Calculated properties

| compound | symmetry | case | functional | calculated widest gap near the Fermi level [eV] | calculated gap between filled and empty levels [eV] |
|---|---|---|---|---|---|
| Al<sub>3</sub>GaIn<sub>4</sub>P<sub>8</sub> | No. 6 | neutral V<sub>In</sub> (site 4 of 4), 32-atom supercell | r2SCAN+rVV10 | 1.311 | 0.000 |